First-principles data

| Compound | Space group | Theory | Formation energy [eV atom⁻¹] |
|---|---|---|---|
| SrCaPtCu | F-43m | r2SCAN | -0.4 |